Formula & Space group & System & Functional & Remark & Electron affinity [eV] & lab value \\
\hline
(100)-oriented tetragonal ZrO₂ surface & P4₂/nmc & 3.6 Å film & HSE06@PBE & - & 1.88 & ZrO2 (phase not stated): electron affinity = 2.07 eV \\
(11-20)-oriented rhombohedral SnPbSSe surface & R3m & 8.4 Å film & LDA & - & 3.90 & - \\
(11-20)-oriented rhombohedral ordered Zn₀.₅Hg₀.₅Te surface & R3m & 4.5 Å film & r²SCAN+rVV10 & - & 3.63 & - \\
(100)-oriented rutile TiO₂ surface & P4₂/mnm & 11.6 Å film & LDA & - & 5.98 & TiO2 (rutile, P42/mnm): electron affinity = 4 eV \\
monoclinic MoWS₃Se & Pm & 2D sheet, 1 layer & HSE06@PBE & doubtful & 3.68 & - \\
(100)-oriented tetragonal GaTlSe₂ surface & I4/mcm & 3.9 Å film & r²SCAN & - & 4.46 & - \\
(100)-oriented orthorhombic TiSiO₄ surface & Cmmm & 12.6 Å film & HSE & - & 5.85 & - \\
(11-20)-oriented trigonal ordered Mg₀.₅Zn₀.₅Se surface & P3m1 & 4.1 Å film & revPBE+D3 & - & 3.01 & - \\
SrSbSe₃ & - & 2D sheet & MS2 & - & 4.41 & - \\
ordered GaTe₀.₅Se₀.₅ & - & 2D sheet & GGA-PBEsol & doubtful & 4.17 & - \\
(11-20)-oriented trigonal AlGaInAs₃ surface & P3m1 & 4.1 Å film & revPBE & - & 3.28 & - \\
(100)-oriented orthorhombic ordered Mg₀.₅Zn₀.₅Te surface & Pmn2₁ & 4.5 Å film & PW91 & - & 2.73 & - \\
MgHf2O5 & Cmcm & (001) surface, 10.4 Å film & rSCAN & - & 1.58 & - \\
rhombohedral Sc₂Se₂Te & R-3m & 2D sheet, 1 layer & r²SCAN & - & 4.62 & - \\
(11-20)-oriented alpha-GeTe surface & R3m & 4.2 Å film & PW91 & - & 4.13 & GeTe (R3m): electron affinity = 4.2 eV (2e+20 carriers per cm³, from Al-Al2O3-GeTe junction, tunnelling) \\
(0001)-oriented trigonal SnO₂ surface & P3₂21 & 14.6 Å film & r²SCAN & - & 5.52 & SnO2 (P42/mnm): electron affinity = 4.8 eV \\
(110)-oriented tetragonal Hf₂MgN₃I surface & P4/mmm & 4.5 Å film & GGA-PBE & - & 3.55 & - \\
MgSiAs₂ & - & slab cut parallel to the (11-20) plane, about 10 Å thick (on the ordered crystal's own axes), with P for the outermost As & GGA-PBEsol & - & 4.31 & - \\
(11-20)-oriented trigonal AlGa₃As₃Sb surface & P3m1 & 6.2 Å film & PBE+D4 & - & 4.37 & - \\
monoclinic TlAuI₄ & P2₁/c & 2D sheet, 2 layers & HSE06@PBE & - & 5.44 & - \\
(11-20)-oriented rhombohedral AlYN₂ surface & R3m & 6.8 Å film & r²SCAN & - & 1.85 & - \\
WSeTe & - & 2D sheet & HSE06@PBE & doubtful & 3.60 & - \\
In2ScAlAs4 & P3m1 & (11-20) surface, 10.6 Å film & GGA-PBEsol & - & 3.91 & - \\
In₂NP & - & slab cut parallel to the (100) plane, about 8 Å thick (on the ordered crystal's own axes), with Sb for the outermost P & HSEsol & - & 3.95 & - \\